DFT results

Within r2SCAN meta-GGA, Cu5Co2 [I4/mmm] is found to have a density of states within about 0.2 eV of the Fermi level of 0.433 states/eV per atom, a spin polarisation near the Fermi level of -38.54 % and a largest spin moment on one atom of 1.897 μB.